Computed values

compound  symmetry  system  theory  remark  result
rubidium potassium thallium iodide (Rb2KTlI4)  P2/m  neutral Tl vacancy (VTl), 32-atom simulation cell, with respect to the elemental phases  GGA-PBEsol  -  ΔEf 2.08 eV
Au3InSbBi  P21/m  neutral Bi vacancy, 24-atom cell  TM  -  average DOS within approximately ±0.4 eV of the Fermi level 0.408 states/eV per atom
Ti4Cu2O  Fd-3m  -  PBEsol+DMFT  -  largest long-lived d-shell local moment in the paramagnetic state 0.423 μB; largest unscreened (instantaneous) d-shell local moment 1.688 μB
nickel copper tin antimonide (Ni2Cu4SnSb7)  Pm  -  PET-OMat-S (machine-learned potential)  doubtful: the cell and its end members may not have kept one structure  ΔE_mix vs. R-3m NiCu2Sn4 and R-3m NiCu2Sb4 27.79 meV atom⁻¹
MgHg3Se2Te2  Pmm2  neutral Cu at an interstitial site (Cu_{i}), 32-atom simulation cell, with respect to the elemental phases  HSE  doubtful: it includes the strain energy of another functional's geometry  ΔEf 1.25 eV
Cs2KNa3I6  Cm  -  GGA-PBEsol  -  effective mass of electrons 0.30 m_0
Pd2GeSi  P21  (100) surface, 9.8 Å film  r²SCAN+rVV10  -  workfunction 4.65 eV
CoNi2Al4 intermetallic  R-3m  (0001) surface, 19.4 Å thick film  HISS  -  average DOS within approximately ±0.2 eV of the Fermi level 0.122 states/eV per atom
Ag2GeS2Se  Cmc21  (100) surface, 17.7 Å thick film  r²SCAN+D3(BJ)  -  surface energy per unit area 0.34 J/m2
indium chromium manganese oxide (In2CrMnO6)  P1  P replacing O (PO) (site 4 of 6), on 1 of 18 sublattice sites  r²SCAN  -  lattice constant a 5.224 angstrom; lattice parameter b 5.362 angstrom; unit-cell edge length c 5.406 angstrom; average distance from the dopant site to its 4 nearest neighbors 2.390 angstrom; volume change per atom 3.369 %
UPb2TeO8  P21/c  neutral O vacancy (VO) (site 1 of 4), 24-atom simulation cell  HSE  -  calculated max. energy gap near EF 2.599 eV; calculated energy gap between occupied and unoccupied states 2.599 eV
PdWP2  P63/mmc  -  PET-OMat-S (machine-learned potential)  -  K0 166 GPa